Calculated properties

[DFT (r2SCAN)] trigonal V4Ga2CN in P-3m1: calculated E_gap = 0.0 eV
[PBEsol+DMFT] TiPtSi in F-43m: calculated E_gap = 0.9 eV